Calculations on the 10 O atoms (those within 4 Å of the defect) at an O vacancy (charge +2; the missing O was bonded to 2 Ga and 1 Zn; nearest metals Ga at 1.8 Å, Zn at 2.5 Å, Ga at 2.6 Å, Ga at 2.7 Å and Ga at 3.4 Å) in amorphous Ga-Zn oxide (Ga:Zn = 1:1) with DFT (r2SCAN) (remark: not checked against measurements; a learned potential made the glass; includes a lasting rearrangement of the glass; without the cell's charged background, about 0.2 eV higher per unit of positive charge) yield a site-averaged initial-state O 1s CLBE shift relative to the same sites without the defect of 0.24 eV.

Calculations on a C atom (bonded to O and 2 C, and to C of the surface; one of 2 alike) of intact adsorbed acetylacetone (enol) on unterminated 4H-SiC(11-20) surface (adsorption density 0.93 nm⁻²) with HSE06 ΔSCF on r2SCAN+rVV10 geometries (remark: not checked against measurements; at best metastable, as a reacted form is lower) yield a C 1s XPS binding-energy shift w.r.t. C bonded to O and 2 C in gas-phase 2,4-pentanedione (Hacac), bond lengths C-O 1.25 Å and C-C 1.43 to 1.50 Å of -1.12 eV.

Calculations on a Si atom (in Cl2HO3Si; bonded to O and 2 Cl, and to O of the surface) of the adsorbed product of the step O-SiHCl2* + O3 → O-SiCl2(OOOH)* (earlier: SiHCl3 binds at O-H and loses Cl as HCl) on α-cristobalite SiO2(101) surface with 4.9 single silanol groups per nm² (adsorption density 0.61 nm⁻²) with r2SCAN ΔSCF on r2SCAN+rVV10 geometries (remark: not checked against measurements; the product may have lower forms) yield a Si 2p3/2 BE relative to that of Si coordinated to H and 3 Cl in SiHCl3 vapor of -0.40 eV, an initial-state effect on the silicon 2p3/2 binding-energy shift with respect to Si bound to H and 3 Cl in gas-phase SiHCl3 of 0.15 eV and a final-state (screening) contribution to the Si 2p3/2 binding-energy shift relative to Si bonded to H and 3 Cl in gaseous SiHCl3 of -0.55 eV.

With binary-encounter-Bethe (BEB) theory on G0W0 levels//ωB97X-D3(BJ), we obtain for gaseous P(NMe2)2 (name: bis(dimethylamido)phosphorus) (remark: not checked against measurements) an electron kinetic energy at the ionisation cross-section peak (E_peak) of 70 eV.

With PW6B95-D3(BJ)//ωB97X-D3(BJ), we obtain for the reactant complex of the gas-phase oxidative addition Pt(CH3)2 + H2S → PtH(CH3)2(SH) (singlet) (remark: not checked against measurements) an enthalpy relative to the separated reactants at 298 K of -73.2 kJ mol⁻¹.

Calculations on the Sn_Se defect in rock-salt lead monoselenide (under the most favourable growth conditions for the dopant, Δμ_Sn = 0 eV and Δμ_Se = -1.33 eV relative to the elemental phases) with r2SCAN+rVV10 with HSE06 band edges (remark: a lower state may be missing; not checked against measurements) yield a ΔEf(q = -1) with the Fermi energy at the VBM of 2.04 eV, a ΔEf(q = -2) with the Fermi energy at the VBM of 2.35 eV and a formation energy ΔEf with the Fermi level at the center of the bandgap of 1.63 eV.

Calculations on an O atom (bonded to 3 Ga and 1 Zn at 1.83 to 2.44 Å) in Ga-Zn-O in the amorphous phase (Ga:Zn at. ratio 5:1) (quenched sample no. 3, free of defects) with HSE06 on r2SCAN geometries (remark: such values missed their lab check; a learned potential made the glass) yield a ¹⁷O quadrupole coupling C_Q (eQV_zz/h) of 4.38 MHz.

With DFT (r2SCAN), we obtain for a Ga atom (bonded to 5 O at 1.82 to 2.14 Å) in amorphous 1:4:1 indium-gallium-zinc oxide (quenched sample no. 5, free of defects) (remark: such values missed their lab check; a learned potential made the glass) a C_Q (e²qQ/h) of ⁷¹Ga of -13.7 MHz and an EFG asymmetry parameter η of 0.86.

With r2SCAN with a full core hole, we obtain for an O atom (neighbours In at 2.06 Å (which has 6 O), In at 2.12 Å (5 O), In at 2.13 Å (6 O), In at 2.18 Å (6 O)) in amorphous 3:2:1 indium-gallium-zinc oxide (quenched, defect-free, sample ID 1, 1 eV broadening applied, energy calibrant: measured ZnO peak) (remark: such values missed their lab check; a learned potential made the glass) an O K-edge onset energy (σ = 0.25 Mb) of 531.79 eV, a spectral centroid Ec of the oxygen K-edge absorption in the range 528 to 548 eV of 538.67 eV, a 1st peak energy in O K-XANES (of 3 peaks) of 533.7 eV, a position of the 2nd of 3 oxygen K-edge absorption peaks of 537.3 eV and an energy position of peak 3 of 3 in the O K-edge absorption spectrum of 540.0 eV.

With HSE06 on r2SCAN+rVV10 geometries, we obtain for Gd:ZrO2 in the antipolar Pbca phase, 12.5 cation% Gd, with compensating V_O on 3.12% of O sites (on a (111) polar-phase template at +2% epitaxial strain, in its own energetically favored orientation, one Zr28Gd4O62 quasirandom configuration) (remark: not checked against measurements; the polar phase is strongly distorted; a more distorted form of the stress-free polar phase is lower) a relative energy with respect to the ferroelectric Pca2_1 film of -16.6 meV per formula unit.

With harmonic transition-state theory on optB88-vdW//rev-vdW-DF2, we obtain for the reaction AlCl3* → AlCl2* + Cl* on Al-terminated θ-CuAl2(001) precovered with 2.2 hfac per nm² (1.83 nm² cell, hfac: hexafluoroacetylacetonate) (remark: the same calculation in rev-vdW-DF2 missed its lab check on clean surfaces' barriers; the layer rearranges into a lower form than its reference; the surface itself rearranges; counts from the reactant's rearranged layer; the search may have missed a lower arrangement of the layer; may be too fast, as any rise to the separated fragments isn't counted) a log₁₀ of the forward rate constant kf (s⁻¹) at 200 °C of 9.8, a log₁₀ of the forward rate constant kf (s⁻¹) at 300 °C of 10.3 and a log₁₀ of the forward rate constant kf (s⁻¹) at 400 °C of 10.7.

With r2SCAN+rVV10, we obtain for a bilayer of HfSSe (S-Hf-Se from the bottom) in AbC BcA stacking (sites lettered from the bottom, anions in capitals) an interlayer spacing d (between the facing atomic planes) of 3.212 angstrom, an interlayer shear mode frequency in the rigid-layer approximation of 10.0 cm⁻¹ and a rigid-layer compressional mode frequency of 27.4 cm⁻¹.

Calculations on Pd diffusion by exchange with a vacancy in iridium monosilicide [Pnma, #62] (Ir sublattice, paired with V_Ir, lattice parameters b < a < c) with optB86b-vdW on r2SCAN geometries (remark: not checked against measurements) yield a binding energy of the solute–vacancy pair (positive values mean binding) of 0.02 eV.

Calculations on a shorted capacitor of polar (Pca21) HfO2 (001) between Mo(110) electrodes (8 cation planes thick, bcc Mo strained to fit the film, abrupt single-domain model, polarization counted from cubic fluorite, with 1 O added for each outermost cation at its top interface, polarized toward the top interface) with TASK on r2SCAN+rVV10 geometries (remark: the same calculation in HSE06 missed its lab check) yield an electron Schottky barrier height with polarization pointing away from the interface of 2.32 eV, an electron Schottky barrier height with polarization pointing toward the interface of 2.39 eV, a hole injection barrier at the electrode from which the polarization points away of 3.50 eV and a hole barrier height for polarization directed toward the interface of 3.44 eV.

With ωB97M-V/SMD//B3LYP-D4, we obtain for the fourth transition state in the aqueous cleavage of the Si-O bond of Si(CF3)(OH)2-OSiH3 (a cluster model of a low-k film or a silane's monolayer) by water (3 further explicit waters, in pure water, associative path; at this point: Si-O breaks) a Si-O Wiberg bond order (bond to the leaving group) of 0.19, an IAO charge on the central Si atom of 1.75 e and a leaving-oxygen IAO charge of -0.87 e.

Calculations on a Ga atom (bonded to 5 O; 2.53 Å from the defect) at interstitial H (charge -1; as a hydroxyl; nearest metals Ga at 2.4 Å, Ga at 2.5 Å, Ga at 2.7 Å, Ga at 3.3 Å and Ga at 3.3 Å) in amorphous form of Ga2O3 with LAK on r2SCAN geometries (remark: such values missed their lab check; a learned potential made the glass; metals trap two of the electrons; includes a lasting rearrangement of the glass) yield a C_Q (e²qQ/h) of ⁷¹Ga of -16.7 MHz.